Fe8CuGa (P4/mmm) / DFT (r2SCAN) / formation energy: 0.01 eV per atom
Ca15Sn16OsO48 (R3, rhombohedral) / B3LYP / total magnetic moment per atom: 0.00 μ_B/atom
La2AcAl2N3 (I4/mmm, tetragonal) / DFT (r2SCAN) / total magnetic moment per atom: 0.00 μ_B/atom
Sn7O8 (P2_1/c, monoclinic) / DFT (r2SCAN) / mass density: 5.94 g/cc / cohesive energy per atom: 4.49 eV per atom
CaLa2Ga (P4/mmm, tetragonal), (221) facet / DFT (r2SCAN) / electron work function: 2.65 eV
Zr6C5N (C2/m, monoclinic) / DFT (r2SCAN) / B0: 237 GPa
NiRhIr2Pt2 (P2/m) / DFT (LDA) / B0: 328 GPa
calcium metaborate (P6_3, hexagonal), (10-11) facet / DFT (r2SCAN) / surface energy per unit area: 1.02 J m⁻²